Computed values

Rh₂MnAl [P4/mmm] was studied in r²SCAN, where its mean Bader charge on rhodium atoms equals -1.40 e, its mean Bader charge on manganese atoms equals 0.84 e and its mean Bader charge on aluminum atoms equals 1.96 e.